BiSbIn2O6 in Pmn2_1 was studied in r2SCAN, where its lowest optical phonon at the zone centre (negative if imaginary) equals 75.40 cm⁻¹, its mean electronic relative permittivity equals 5.537 and its long-wavelength refractive index (mean over directions) equals 2.353.
SnAl2SrO6 in R-3 was studied in PBEsol, where its mean electronic relative permittivity equals 3.174, its long-wavelength refractive index (mean over directions) equals 1.782 and its birefringence (extraordinary less ordinary index) equals -0.104.
Within r2SCAN, Au2BaBAs in I4mm is found to have a volume of 23.8 Å³/atom.
Co4HfTaSi4 in Cmmm was studied in HSE06, where its volume equals 12.6 Å³/atom.
Within PBEsol, half-Heusler NiYSb is found to have a formation energy of -0.95 eV/atom.
RuBiK2O6 in Fm-3m was studied in TM, where its volume equals 14.6 Å³/atom.
Within LDA, Sr2BaSb2 in P-3m1 is found to have a bulk modulus of 33 GPa.
Al3As2Bi in Imm2 was studied in HSE06, where its theoretical band gap equals 1.30 eV.
Within MACE-MPA-0 (machine-learned potential), Pr2LiS3H in Immm is found to have a bulk modulus of 77 GPa.
Within RS-DDH, BaMgZrSe4 in P4/nbm is found to have a theoretical band gap of 3.83 eV.
InGa3Te2S2 in P3m1 (at 3 GPa) was studied in HSE06+D3(BJ), where its volume equals 23.9 Å³/atom.
Within r2SCAN, ZrSr6O8 in Fm-3m (+3% uniaxial strain along [111]) is found to have a theoretical smallest direct gap of 4.202 eV.